- Sc2S3 (R-3m): r2SCAN+D4 density ρ 2.89 g/cm³, energy above the convex hull of competing phases 76 meV atom⁻¹ [observed: Sc2S3 (Fddd): density = 2.91 g/cm³]
- Lu$_{2}$CdSe$_{4}$ (Fd$\bar{3}$m): r2SCAN+rVV10 density ρ 6.80 g/cm³, energy above the convex hull of competing phases -5 meV atom⁻¹, energy of cohesion 4.75 eV atom⁻¹ [observed: density = 6.76 g/cm³ (spinel, X-ray density)]
- GeOsS (Pmn2$_{1}$): r2SCAN+rVV10 atomic volume 15.9 A^3/atom
- AuIn$_{11}$Si$_{12}$Se$_{36}$ (C2): r2SCAN+rVV10 magnetic moment per atom 0.00 Bohr magnetons per atom
- Ag2PbBeS4 (I-4), (110) surface: r2SCAN+rVV10 E$_{surf}$ 0.55 J/m2
- HfTa$_{2}$O$_{7}$ (Pnna): HSE06 calculated E$_{g}$ (direct) 4.52 eV
- Cl10 Er6 Pt1 (P1̄), start: r²SCAN: G0W0@r2SCAN (remark: 4f levels left out) G0W0-corrected r2SCAN minimum direct band gap 1.77 eV, E$_{g}$,dir − E$_{g}$ (G0W0 on r2SCAN) 0.17 eV
- LiCd$_{2}$Zn$_{2}$AlS$_{6}$ (P1), P$_{S}$ center: the study of a defect (r2SCAN+rVV10, along one configuration coordinate) defect Huang-Rhys factor S 14.2, acceptor-related photoluminescence bandwidth (room temperature) 0.37 eV
- Tl$_{2}$WO$_{4}$ (C2): HSE06 calculated E$_{g}$ (direct) 4.35 eV
- BaSnAs$_{2}$ (C2/c), spin-restricted: r2SCAN calculated band gap 0.99 eV
- Ga$_{4}$SnSb$_{2}$Te (I$\bar{4}$2m): HSEsol heat of formation -0.20 eV atom⁻¹
- β-NaLiSO4 (P31c): r2SCAN calculated E$_{g}$ (direct) 6.51 eV
- CsPt2Te3 (Pmmn): HSE06 calculated band gap 0.00 eV
- CaHgTe$_{2}$ (C2/m): r2SCAN+rVV10 density ρ 6.14 g/cm³, energy above the convex hull of competing phases 132 meV atom⁻¹, energy of cohesion 2.90 eV atom⁻¹
- BiAsO4 (P21/c): PBEsol incompressibility 92 GPa
- Ta$_{3}$MoNi$_{2}$N (Fd$\bar{3}$m): r2SCAN atomic volume 13.3 A^3/atom
- B2 Nb2 Tc1 (P4/mbm): r2SCAN magnetic moment per atom 0.00 Bohr magnetons per atom
- AlZrTe (P4/nmm): r2SCAN+rVV10 atomic volume 22.2 A^3/atom
- AlSe (P6$_{3}$/mmc): HSE06 calculated band gap 2.34 eV
- Ca$_{2}$LaMg$_{2}$Si$_{2}$O$_{8}$(AsO$_{4}$) (I4$_{1}$/acd): r2SCAN density ρ 4.20 g/cm³, energy above the convex hull of competing phases 32 meV atom⁻¹, energy of cohesion 5.89 eV atom⁻¹
- ordered Mg$_{0.125}$Zn$_{0.875}$O (P3m1): HSE06 N$_{v}$*K* (electrons, HSE06) 1, smallest principal electron effective mass (HSE06) 0.27 m_e, largest principal electron effective mass (HSE06) 0.27 m_e, assured electron complexity factor (HSE06) 1, assured m*$_{DOS}$,e (HSE06) 0.27 m_e, min[E$_{CB2}$(k) − E$_{CB1}$(k)] for k near the CBM (HSE06, up to 5 eV) 4.49 eV
- LiMgAlS3 (Cc): r2SCAN atomic volume 20.9 A^3/atom
- Rb$_{2}$CaCdF$_{6}$ (I4/m): r2SCAN density ρ 4.20 g/cm³, energy above the convex hull of competing phases -2 meV atom⁻¹, energy of cohesion 4.21 eV atom⁻¹
- Zr3Ru12AlC4 (P4/mmm): HSE06 heat of formation -0.45 eV atom⁻¹
- GdBO$_{3}$ (R$\bar{3}$c): r2SCAN density ρ 5.78 g/cm³, energy above the convex hull of competing phases 43 meV atom⁻¹, energy of cohesion 7.01 eV atom⁻¹
- TiV$_{2}$Tc$_{2}$ (I4/mmm): r2SCAN density ρ 8.21 g/cm³, energy above the convex hull of competing phases -35 meV atom⁻¹, energy of cohesion 5.79 eV atom⁻¹, DOS at the Fermi level 0.45 per eV per atom
- MgHfSe$_{3}$ (P6$_{3}$22), (0001) facet: r2SCAN (remark: may be polar) E$_{surf}$ 2.04 J/m2
- Y$_{2}$WO$_{6}$ (P2$_{1}$2$_{1}$2$_{1}$), (101) facet: r2SCAN E$_{surf}$ 1.14 J/m2
- ZrSF$_{2}$ (Pmma): r2SCAN density ρ 3.82 g/cm³, energy above the convex hull of competing phases 64 meV atom⁻¹, energy of cohesion 5.74 eV atom⁻¹
- Cd$_{2}$Al$_{2}$C (R$\bar{3}$m), (01$\bar{1}$5) facet: r2SCAN E$_{surf}$ 0.76 J/m2
- RbBaTaO4 (P4/nmm): r2SCAN+rVV10 shear modulus μ 48 GPa, Young's modulus E 125 GPa
- HfWC2 (I41/amd): r2SCAN magnetic moment per atom 0.00 Bohr magnetons per atom